Calculated properties

LiVS2 [P-3m1], (01-11) surface, ending in S over Li and V / r2SCAN / electron work function 3.98 eV
Mo2Ca3O7 [Cc, no. 9] / r²SCAN+U / E_f -2.74 eV per atom
gallium monoselenide [C2/m, no. 12], Sb_Se defect, lattice site 4i, frac. coords [0.34, 0, 0.32] / r²SCAN+rVV10 with HSE06 band edges (remark: further charges may be stable) / no-phonon line energy for electron trapping by the defect in charge state 0 1.62 eV / Franck–Condon shift for electron capture at charge 0 0.31 eV / mean phonon energy ħω for electron capture at q = 0 19 meV / Huang–Rhys factor S (lower bound, electron capture, q = 0) 16.6 / classical CC-diagram barrier to nonradiative electron trapping by a defect of charge 0 1.40 eV / emission peak energy for radiative electron capture in charge state 0 1.31 eV
scheelite scandium orthovanadate (112), O termination above 2 O, from the bulk band edges / r2SCAN / E_vac − E_CBM 5.14 eV
Zn2HgMgSe4 [I-42m, no. 121], Li_Mg defect / HSE06 / ε(+/−) − Ev 0.40 eV / Ec − ε(+/−) 1.58 eV
BeGeN2 [Pna21, no. 33], Ge_Be defect, host decomposition products as atomic reservoirs / r²SCAN with HSE06 band edges (remark: further charges may be stable) / formation energy (charge +2, Fermi level at VBM) -2.10 eV / formation energy (charge +1, Fermi level at VBM) 1.75 eV / formation energy (charge 0, Fermi level at VBM) 5.47 eV
LiBS2O8 (010) [Pc, no. 7], half a plane of O termination above O, O, O, S, B, Li, O, S, 2 O, O, O, 2 O, S, O, Li, B, S, O, O, O, 2 O and O, from the bulk band edges / r2SCAN / ionization potential 9.45 eV
HP2-SiS2 [P21/c], (100) surface, ending in 2 S over Si / r2SCAN / surface energy σ 0.46 J m⁻²
nickel dithiocyanate [C2/m, no. 12] / HSE06 / calculated Eg (monolayer) 2.93 eV
hexagonal yttrium trihydroxide [P63/m, no. 176], V_O defect / HSE06 (remark: further charges may be stable) / ε(2+/0) − Ev 3.02 eV / Ec − ε(2+/0) 2.53 eV
B11 AgZr (001) [P4/nmm, no. 129], Ag termination above Zr / r2SCAN / perpendicular relaxation of the outermost silver atoms away from the slab's central plane 0.04 Å
CuSi2P3 [Cc, no. 9], O_P defect, site at 0.12 0.08 0.37, multiplicity 4, Wyckoff letter a / HSE06 / ε(+/0) − Ev 0.95 eV / Ec − ε(+/0) 0.03 eV
IrBaO2 (010) [Cmcm, no. 63], Ba termination above 2 O / r2SCAN / half the trace of the surface stress tensor (tensile positive) 0.8 N/m
Cd2Sr5Sb5F (100) [Cmcm, no. 63], Cd2Sr5Sb5F termination above Cd2Sr5Sb5F / r²SCAN+rVV10 / surface energy σ 0.86 J m⁻²
Ge3TeSe2 (11-20) [P3m1, no. 156], Ge3TeSe2 termination above Ge3TeSe2 / r²SCAN+rVV10 / perpendicular relaxation of the outermost germanium atoms away from the slab's central plane -0.17 Å / perpendicular relaxation of the outermost tellurium atoms away from the slab's central plane 0.14 Å / perpendicular relaxation of the outermost selenium atoms away from the slab's central plane -0.13 Å
tellurium(IV) oxide [P-1, no. 2] / r²SCAN+rVV10 / calculated Eg (monolayer) 3.36 eV / calculated energy gap of an isolated layer including spin–orbit effects 3.31 eV
CuSeO3 [P-1], (01-1) surface, ending in Se (out of SeO) over O, half a plane of Cu, O (out of SeO) and O, from the bulk band edges / r2SCAN / ionization potential 6.17 eV
Mo0.75Zr0.25Se2 [R3m, no. 160], random solid solution / r²SCAN+rVV10 / E_f -0.85 eV per atom
ordered CdSe0.2S0.8 [R3m, no. 160], Li_Cd defect, site at 0 0 0.4, multiplicity 3, Wyckoff letter a / HSE06 / ε(+/0) − Ev 0.10 eV / Ec − ε(+/0) 1.62 eV / ε(0/−) − Ev 0.14 eV / Ec − ε(0/−) 1.57 eV
AlHo2 (101) [Pnma, no. 62], Al termination above Ho and 2 Ho / r2SCAN / electron work function 3.49 eV
AgLa2P2O (20-1) [C2/m, no. 12], La termination above P, from the bulk band edges / r2SCAN / ionization potential 3.97 eV
Fe2MnCa3O8 (100) [P21, no. 4], 2 O termination above O / r²SCAN+U / local magnetic moment of the topmost Fe atoms 3.55 μB / local magnetic moment of the topmost Mn atoms 2.54 μB
Sr6SeS5 [C2/m, no. 12], Fe_Sr defect, on the 8j site with fractional coordinates 0.25, 0.33, 0.75 / r²SCAN+rVV10 with HSE06 band edges / no-phonon line energy for electron trapping by the defect in charge state +1 2.14 eV / Franck–Condon shift for electron capture at charge +1 0.63 eV / mean phonon energy ħω for electron capture at q = +1 27 meV / Huang–Rhys factor S (lower bound, electron capture, q = +1) 23.2 / classical CC-diagram barrier to nonradiative electron trapping by a defect of charge +1 0.90 eV / emission peak energy for radiative electron capture in charge state +1 1.51 eV
Sr2CuO2Br [R-3m], Sr on Cu's site / r²SCAN with HSE06 band edges / number of unpaired spins in charge state +1 0.00 / number of unpaired spins in charge state 0 1 / number of unpaired spins in charge state -1 0.00
silicon oxide phosphate [R-3, no. 148], H_i defect, under the most favorable growth conditions for the defect / r²SCAN with HSE06 band edges / defect formation energy E^f for a mid-gap Fermi level 1.98 eV
Bi2O2S [Pnnm], (010) surface, ending in half a plane of S over Bi, from the bulk band edges / HSE06 / ionization potential 5.96 eV
WO3 [P21/c] / r2SCAN / nearest-neighbour W–O distance 1.75 Å
ZnEuGe (10-12) [P63/mmc, no. 194], ZnGe termination above 2 Eu / r2SCAN / electron work function 3.57 eV
Ga2MgSiN4 [I-42m, no. 121], V_Si^{0} defect, silicon-rich environment / r2SCAN (remark: ends as another defect, in which one N atom has moved into the empty site) / E_form 10.40 eV
Ga2SbSe4 [P4/nnc, no. 126], V_Sb defect / r²SCAN+rVV10 with HSE06 band edges / number of unpaired spins in charge state -1 0.00 / number of unpaired spins in charge state -2 1 / number of unpaired spins in charge state -3 0.00
InSe3 [P1, no. 1], Cl_Se defect, 1a site at x = 0.56, y = 0.9, z = 0.86, growth conditions giving the lowest defect formation energy / r²SCAN+rVV10 with HSE06 band edges / defect formation energy E^f for a mid-gap Fermi level 1.01 eV
CuAsO3 [R-3], (0001) surface, ending in Cu over 3 O / r2SCAN / half the trace of the surface stress tensor (tensile positive) -1.0 N/m